Calculated properties

WC predicts that As substituting for Si (site 1 of 4) in Pt3PdSi4 (Pm) (25% As) has a density of states within about 0.4 eV of the Fermi level of 0.326 states/eV per atom.
MS2 gives the (1 1 1) surface of elemental barium (Fm$\bar{3}$m) (slab thickness = 7.1 Å) a calculated band gap of 0.00 eV. Measurements on bulk Ba (bcc, Im-3m) find a band gap of 0 eV (a metal, no gap).
GLLB-SC predicts that a two-dimensional (2D) nanosheet of SnHfSe$_4$ (C2/m) (1L) has an electron effective mass of 0.52 m_e.
r²SCAN gives a neutral Ta vacancy in TaNbO5 (P21/m) (28-atom cell, from the pure elements) (remark: doubtful: it includes the strain energy of another functional's geometry) a formation energy of 18.52 eV.